Simulation summary

AuInZr6 (P4/mmm); r²SCAN; permittivity at 633 nm (ε1) -11; permittivity at 633 nm (ε2) 19
RbMgVI6 (C2); r2SCAN+U+rVV10; electron density of states mass 4.1 m_e; effective density of conduction states at 300 K 2.1e+20 per cm³; distance to the next conduction band of its spin 0.98 eV; distance to the conduction bottom of the other spin 1.34 eV; hole mass 2.4 m_e; hole density of states mass 2.2 m_e
Al2PtSc8 (Immm); r²SCAN; states at the Fermi level 0.63 per eV per atom
MgMn2O6W (P21/c); r2SCAN+U; largest spin moment within a sphere 4.19 μB; mean spin splitting in the top 1 eV of filled states 0.037 eV; mean spin splitting in the bottom 1 eV of empty states 0.030 eV; best other order less best altermagnet 0.6 meV per magnetic atom
C5H11O6P (P-1); r2SCAN+rVV10; elastic constant (C24) -1.9 GPa; elastic constant (C25) -3.7 GPa; elastic constant (C26) -0.2 GPa; elastic constant (C34) 1.1 GPa; elastic constant (C35) -0.2 GPa; elastic constant (C36) 2.3 GPa
IrLa8Ni2 (C2/m); r²SCAN; volume 32.0 Å³ per atom
CrO6PrTe (P-31c); HSE06 (remark: 4f levels left out); calculated least direct gap 4.56 eV; calculated band gap with spin-orbit coupling 4.44 eV
Cl4CuRb (P21/c); r2SCAN+rVV10; distance to the next valence band 0.00 eV
AgAuY3 (Cmcm); r²SCAN; shear modulus 33.5 GPa; Young's modulus 86.3 GPa; Poisson ratio 0.29; density 7.48 g/cm³; hydrostatic bulk modulus 68.5 GPa; universal anisotropy index 0.04
CFeMn2Ta (P4/mmm); r²SCAN; colour CIELAB (L*) 79; colour CIELAB (a*) -2; colour CIELAB (b*) 1; colour CIELAB (C*) 2
Rb2Se4TmY (P2/m); r2SCAN+rVV10 shifted to the HSE06 gap; refractive index at long wavelengths 2.26; electronic permittivity 5.10; refractive index at 589 nm 2.39; birefringence at long wavelengths 0.096; birefringence at 589 nm 0.133; Abbe number 12
HfNiTi (Cmcm); r²SCAN; permittivity at 633 nm (ε1) -3.4; permittivity at 633 nm (ε2) 20